Calculated properties

ωB97M-V//ωB97X-D3(BJ) run on gas-phase dissociation Al(EtCp)Me⁺ → Al(EtCp) + CH3⁺ (remark: not checked against measurements) finished: dissociation energy D_0 = 5.93 eV